Calculated properties

Formula  Symmetry  Case  Functional  Remark  Result
Ru54Al36C10 in the amorphous state  -  melt-quenched  GGA-PBEsol  a learned potential made the glass  typical distance from C to the nearest C 3.24 Å; typical distance from C to the nearest Al 2.28 Å; typical distance from C to the nearest Ru 1.97 Å; typical distance from Al to the nearest Al 2.69 Å; typical distance from Al to the nearest Ru 2.49 Å; typical distance from Ru to the nearest Ru 2.59 Å
h-BN  P63/mmc  N on B's site next to a vacancy of B, at the measured lattice, charge 0, spin 1/2, about Cs symmetry, nucleus: N with 2 B at 1.38 to 1.40 Å, 2.47 Å from the atom with the most spin  r²SCAN on HSE06 geometries  -  quadrupole coupling eQVzz/h of ¹⁴N 0.81 MHz; net spin on the atom (in its Voronoi cell) 0.394 electrons
4H-SiC  P63mc  Cl on C's site next to interstitial F, 4H polytype, charge -1, spin 1/2, on the hexagonal site of C, about C1 symmetry, nucleus: F with 1 Si at 1.77 Å, part of the defect, 2.84 Å from the atom with the most spin  HSE06  in a test radical the isotropic part was over 25% off the all-electron value  isotropic ¹⁹F hyperfine coupling a -2.99 MHz; axial ¹⁹F hyperfine coupling b (A∥ = a + 2b) 1.27 MHz
parallel-plate capacitor of wurtzite-type Al0.67Sc0.33N(0001) with both Pt(111) plates grounded  -  8 cation planes thick, ordered alloy with zigzag chains of the rarer cation, fcc Pt strained to fit the film, abrupt single-domain model, polarized from bottom to top, with one N vacancy in the layer of cation plane 5 from the bottom, one per 55 Å², neutral cell, planes counted from the interface that the polarization points away from  r²SCAN+rVV10  not checked against measurements  out-of-plane polar cation-anion offset in cation plane 1 0.39 Å; out-of-plane polar cation-anion offset in cation plane 2 0.46 Å; out-of-plane polar cation-anion offset in cation plane 3 0.46 Å; out-of-plane polar cation-anion offset in cation plane 4 0.45 Å; out-of-plane polar cation-anion offset in cation plane 5 0.51 Å; out-of-plane polar cation-anion offset in cation plane 6 0.55 Å
bimolecular gas-phase exchange WHCl4 + AlH3 → WH2Cl3 + AlH2Cl  -  -  ωB97X-D3(BJ)  -  Al-Cl distance (new bond in the second product) 2.10 Å; Al-Cl Mayer bond order (new bond in the second product) 1.18; Hirshfeld charge on the Al in the second product 0.52 e
Co(CO)4 on Al/Co-terminated CoAl(110) in the presence of preadsorbed C2H5 (3.3 × 10¹⁴ cm⁻²)  -  0.91 nm² cell  rev-vdW-DF2  it may split as it lands  net Bader charge on the adsorbate -1.21 e; work function change on adsorption 1.09 eV; highest harmonic wavenumber of the adsorbate 1981 cm-1
regular Ge-Ge bond with an added H atom near the GeO2/Ge(001) interface  -  1.1 Å into the Ge from interface 1  HSE06  one site in one model; a metastable level; the passivant doesn't stay bonded at the defect; the defect moves or rebonds away from this site; includes a wider rearrangement of the stack; this method missed its lab check  transition level above valence band of Ge (+1/0) 0.45 eV; transition level above valence band of Ge (0/-1) 0.07 eV
decomposition of surface-bound CO2 to surface-bound CO and oxygen adatom on Ir(100)  -  -  harmonic transition-state theory on optB88-vdW//rev-vdW-DF2  the same calculation in rev-vdW-DF2 missed its lab check on barriers  log10 of the forward rate constant in s⁻¹ (200 °C) 13.0; log10 of the forward rate constant in s⁻¹ (300 °C) 13.1; log10 of the forward rate constant in s⁻¹ (400 °C) 13.1; log10 of the backward rate constant in s⁻¹ (300 °C, per site at unit coverages) 3.2; log10 of the reaction probability per collision from the gas (300 °C) -1.6
the reaction Ni(iPr-dad)* → Ni(CH3CH(CH2)NCHCHNCH(CH3)CH3)* + H* on Al-terminated NiAl(100)  -  iPr-dad: 1,4-diisopropyl-1,4-diazabutadiene  RPBE//rev-vdW-DF2  this method puts whole depositions too far uphill  reaction energy (each species adsorbed separately) -0.48 eV
(101) face of α-cristobalite (SiO2) bearing 4.9 single silanols (≡Si–OH) per square nanometre  -  reaction O-GeH3* + NH3 → O-GeH2(NH2)* + H2 (co-reactant's ligand exchange; following O-H* + Ge2H6 → O-GeH3* + GeH4; the grafted Ge is bonded to one O of the surface; GeH3 = germyl), 1.63 nm² cell  RPBE//r²SCAN+rVV10  not checked against measurements  adsorption energy before reaction (negative if bound) -0.35 eV; reaction energy (from the separated reactants to the separated products) -0.09 eV; reaction energy (from the separated reactants to the adsorbed products, before desorption) -0.09 eV; desorption energy of the gaseous product 0.01 eV
Si  Fd-3m  Ti_i at the core of the undissociated screw dislocation, Burgers vector 1/2⟨110⟩, line along ⟨110⟩, core structure: glide set, reconstructed with a double period, one defect per 15.4 Å of line  HSE06 on r²SCAN geometries  the same calculation in r2SCAN missed its lab check  binding energy to the dislocation (positive if they attract, Fermi level 0.22 eV above the valence band) 0.43 eV; binding energy to the dislocation (positive if they attract, Fermi level 0.95 eV above the valence band) 0.78 eV
gaseous MoCp2Br  -  name: bromobis(cyclopentadienyl)molybdenum  G0W0@ωB97X-D3(BJ)//ωB97X-D3(BJ)  not checked against measurements  binding energy of occupied level 19 (counted from the highest, with levels of like energy grouped) 22.0 eV; binding energy of occupied level 20 (counted from the highest, with levels of like energy grouped) 22.9 eV; binding energy of occupied level 21 (counted from the highest, with levels of like energy grouped) 22.9 eV; binding energy of occupied level 22 (counted from the highest, with levels of like energy grouped) 27.3 eV
monoclinic HfO2  P21/c  In on Hf's site next to interstitial Cu, charge -1, spin 1/2, about C1 symmetry, nucleus: O with 4 Hf at 2.09 to 2.30 Å and 1 Cu at 2.27 Å, 2.27 Å from the atom with the most spin  DD-PBE0 on HSE06 geometries  this charge is never the stable one  isotropic ¹⁷O hyperfine coupling a -47.6 MHz; axial ¹⁷O hyperfine coupling b (A∥ = a + 2b) -9.84 MHz; quadrupole coupling eQVzz/h of ¹⁷O 1.10 MHz; net spin on the atom (in its Voronoi cell) 0.072 electrons
a-In–Ga–Zn–O with cation ratio In:Ga:Zn = 2:3:1  -  Ga atom (bonded to 5 O; 3.28 Å from the defect) at an O vacancy (charge 0; the missing O was bonded to 2 In and 1 Ga; nearest metals Ga at 1.5 Å, In at 2.4 Å, In at 2.5 Å, Zn at 2.9 Å and Ga at 2.9 Å)  r²SCAN  not checked against measurements; a learned potential made the glass; with the core hole its sign may differ  initial-state Ga 1s binding-energy shift (relative to its element's mean in the defect-free film) -0.31 eV; initial-state Ga 1s binding-energy shift (relative to the same atom without the defect) -0.03 eV
beta-Si3N4  P6_3/m  magnesium on the silicon site adjacent to carbon on the nitrogen site, charge 0, spin 1/2, on the N site with 3 Si at a mean 1.73 Å, about C1 symmetry  PBEsol on HSE06 geometries  -  net spin on all the C atoms 0.59 electrons; net spin on all the Mg atoms 0.05 electrons; net spin on all the N atoms 0.29 electrons; net spin on all the Si atoms 0.07 electrons
formation of SiH2CH3* and H* from SiH3CH3* on the Ni/Si-terminated NiSi(111) slab with Cl preadsorbed at an areal density of 6.9 nm⁻²  -  1.16 nm² cell  r²SCAN+rVV10//rev-vdW-DF2  not checked against measurements; the layer rearranges into a higher form than its reference, and a lower one may exist  reaction energy (each species adsorbed separately) -0.36 eV